Calculated properties

PdPtSr4 (C2/m) by PET-OMat-S (machine-learned potential) => arithmetic mean of the Voigt and Reuss shear moduli 8.59 GPa, VRH Young's modulus 21.98 GPa, Hill-averaged Poisson ratio 0.279, polycrystalline P-wave velocity 2.494 km/s, polycrystalline transverse sound velocity 1.380 km/s, Debye temperature (elastic) 133.9 K
Sb2S2Se (R-3m), pressure: 1.5 GPa by r²SCAN+D3(BJ) => V/N 24.3 Å³ per atom
AuGeAs2 (C2/m), pressure: 20 GPa by PET-OMAD-S (machine-learned potential) (remark: doubtful: it relaxed to a cell whose proportions differ from the given one's by over 8%; without LO-TO splitting) => highest-frequency Γ mode without LO–TO splitting 256 cm-1
CuAg2Mo2 (I4mm), +2.4% [001] uniaxial strain, lateral dimensions fixed by EAM (force field) (remark: doubtful: it relaxed to a cell whose proportions differ from the given one's by over 8%) => lowest ω_opt(Γ) (< 0 if imaginary) 65.71 cm-1